Formula & Case & Theory & Remark & X-ray absorption onset E$_{onset}$ at the O K edge (0.25 Mb criterion) [eV] & Center of mass of the O K-edge XAS spectrum between 528 and 548 eV [eV] & O K-edge NEXAFS peak position (1st of 2) [eV] & Photon energy of O K-edge absorption peak 2 of 2 [eV] \\
\hline
amorphous InGaZnO$_{4}$ & O atom (neighbours Ga at 1.81 Å (which has 4 O), Ga at 1.82 Å (4 O), Zn at 1.96 Å (4 O)), pristine, quenched model 3, 1 eV broadening, energies calibrated against the measured ZnO peak & LAK with a full core hole on r²SCAN geometries & such values missed their lab check; a learned potential made the glass & 532.85 & 538.91 & 536.0 & 538.1 \\